DFT results

Ga7AlAs8 (F-43m), Pb on Al's site, an ordered alloy
functional: HSE06
distance from the Pb atom to its nearest neighbour, As (charge +1): 2.64 Å
displacement of the Pb atom from the lattice site (charge +1): 0.05 Å
distance from the Pb atom to its nearest neighbour, As (charge 0): 2.70 Å
displacement of the Pb atom from the lattice site (charge 0): 0.01 Å